Calculated properties

bare β-Ga2O3(010), ordered monolayer of the thiol C12H26S (R-SH → RS* + H*, R = dodecyl, H* on a surface anion), 1.46 molecules per nm², 1 per cell | rev-vdW-DF2 (remark: not checked against measurements; the uncoated surface has a lower, rebuilt form) | grafting energy per molecule from the vapour onto the ungrafted surface (favourable when negative) -3.69 eV | area-normalized reaction energy with respect to the uncoated substrate and the vapor (negative values favorable) -5.4 eV/nm²
monoclinic HfO₂ (P2₁/c, No. 14), defect pair of La on the Hf site and Zr on the Hf site (La(Hf)–Zr(Hf)), charge +1, spin 1, about C1 symmetry, nucleus: Hf with 7 O at 2.02 to 2.45 Å, 5.06 Å from the atom with the most spin | PBEsol on HSE06 geometries | net unpaired spin inside the atomic Voronoi polyhedron -0.009 electrons
ordered Ga₀.₅Al₀.₅Sb (P4̄m2, No. 115), interstitial F (Fᵢ), an ordered alloy | r2SCAN+rVV10 | fluorine Bader net charge at a total defect charge of +1 -0.91 e | fluorine Bader net charge at a total defect charge of -1 -0.99 e
alpha-Al₂O₃ (R3̄c, No. 167), defect pair of N on the O site and interstitial Cu (N(O)–Cuᵢ), charge +3, spin 3/2, about C1 symmetry, nucleus: O with 4 Al at 1.89 to 2.17 Å and 1 Cu at 1.93 Å, 2.75 Å from the atom with the most spin | DD-PBE0 on HSE06 geometries | ¹⁷O isotropic hyperfine coupling constant -15.5 MHz | axial component of the ¹⁷O hyperfine tensor, (A∥ − A_iso)/2 -8.86 MHz | net unpaired spin inside the atomic Voronoi polyhedron 0.147 electrons